DFT results

Compound, Symmetry, Functional, Shortest distance between non-H atoms [Å]
ordered Si0.5Ge0.5, No. 12, PBE, 2.368
ordered Ge0.8Si0.2, No. 12, PBEsol, 2.358
SnGeSi, No. 8, PBEsol, 2.347